compound	method	remark	result
a single V adatom on monolayer WSe2	transition-state theory on PBEsol with r2SCAN+rVV10's prefactor	the same calculation in r2SCAN+rVV10 missed its lab check on barriers; a closer site of lower spin may have been missed	per-path rate constant for hopping in the lowest-barrier direction at 25 °C 33 s⁻¹; per-path rate constant for hopping in the lowest-barrier direction at 100 °C 6600 s⁻¹; per-path rate constant for hopping in the lowest-barrier direction at 250 °C 2.8e+06 s⁻¹; per-path rate constant for hopping in the lowest-barrier direction at 400 °C 8.1e+07 s⁻¹
Ag/Au(111) (single adatom, 3% biaxial tensile strain)	transition-state theory on RPBE with r2SCAN+rVV10's prefactor	not checked against measurements	per-path rate constant for hopping in the lowest-barrier direction at 25 °C 9.1e+10 s⁻¹
isolated Ni adatom on Ir(110)	transition-state theory on r2SCAN+rVV10 with PBEsol's prefactor	this method missed its lab check on barriers; the program warned about an electronic state; the slab's magnetism may be an artefact	per-path rate constant for hopping in the lowest-barrier direction at 25 °C 6.8 s⁻¹; per-path rate constant for hopping in the lowest-barrier direction at 100 °C 1400 s⁻¹; per-path rate constant for hopping in the lowest-barrier direction at 250 °C 570000 s⁻¹; per-path rate constant for hopping in the lowest-barrier direction at 400 °C 1.6e+07 s⁻¹
isolated Nb adatom on Rh(110)	transition-state theory on RPBE with PBEsol's prefactor	the same calculation in r2SCAN+rVV10 missed its lab check on barriers; the adatom is metastable, as it's lower once it enters or rearranges the surface	per-path rate constant for hopping in the lowest-barrier direction at 25 °C 7.2e+07 s⁻¹; per-path rate constant for hopping in the lowest-barrier direction at 100 °C 5.5e+08 s⁻¹; per-path rate constant for hopping in the lowest-barrier direction at 250 °C 5.5e+09 s⁻¹; per-path rate constant for hopping in the lowest-barrier direction at 400 °C 2e+10 s⁻¹